Simulation summary

Calculations on TiI4 adsorbed on hydroxylated α-Al2O3(0001), with 15.3 bridging OH per nm² (coverage 0.73 per nm², intact) with r2SCAN+rVV10 (remark: not checked against measurements) yield an adsorption energy (negative if bound) of -1.63 eV.
Calculations on Mo(CO)6 adsorbed on amorphous SiO2 with 4.1 OH per nm² (coverage 0.69 per nm², intact) with RPBE-D3//r2SCAN+rVV10 (remark: the same calculation in r2SCAN+rVV10 missed its lab check; one small patch, and a learned potential made the glass; the surface is metastable, as it has a lower form) yield an adsorption energy (negative if bound) of -0.71 eV.
Calculations on MgCp2 adsorbed on Si(100)-(2×1), with one NH2 and one H on each dimer, and every NH2 on the same side of the row (coverage 0.85 per nm², intact) with HSE06-D3//r2SCAN+rVV10 (remark: not checked against measurements; partly dissociated, with a bond stretched by over 18%) yield an adsorption energy (negative if bound) of -1.07 eV.
Calculations on HBr adsorbed on amorphous HfO2 with 6.7 OH per nm² (coverage 0.84 per nm², intact) with RPA+rSE@PBEsol//r2SCAN+rVV10 (remark: not checked against measurements; one small patch, and a learned potential made the glass; at best metastable, as a reacted form is lower in r2SCAN+rVV10) yield an adsorption energy (negative if bound) of -0.43 eV.
With rev-vdW-DF2, we obtain for C2H2/Ru(10-11) (remark: this method missed its lab check) an adsorption energy (negative if bound) of -3.41 eV and a formation energy (against CH4(g) and H2(g)) of 1.10 eV.
Calculations on adsorbed H2S on β-Si3N4(10-10) with surface densities of 4.5 nm⁻² NH2 and 4.5 nm⁻² NH (not dissociated, surface concentration 0.76E14 cm-2) with HSE06-D3//r2SCAN+rVV10 (remark: not checked against measurements) yield an adsorption energy (negative if bound) of -0.52 eV.
With r2SCAN+rVV10, we obtain for pyrrole adsorbed on bare Ir(111) (coverage 0.98 per nm², intact) (remark: this method missed its lab check) an adsorption energy (negative if bound) of -2.09 eV.
Calculations on AlCl3/Mo(111) with optB88-vdW//rev-vdW-DF2 (remark: the same calculation in rev-vdW-DF2 missed its lab check) yield an adsorption energy (negative if bound) of -3.83 eV and a formation energy (against Al(s), HCl(g) and H2(g)) of -7.11 eV.